DFT results

Substitutional Se in diamond (C) (charge +1, spin 1/2, about Cs symmetry, nucleus: C with 3 C at 1.49 to 1.54 Å and 1 Se at 1.80 Å, 1.8 Å from the atom with the most spin, mean of 2 alike) was studied in HSE, where its isotropic ¹³C hyperfine coupling constant equals 88.8 MHz, its axial component b of the carbon-13 hyperfine tensor (A∥ = a + 2b) equals 15.8 MHz, its integrated spin magnetization in the atom's Voronoi volume equals 0.135 electrons, its s-orbital spin population in the atom's PAW sphere equals 0.014 electrons and its site-projected net spin of p character (PAW sphere) equals 0.081 electrons.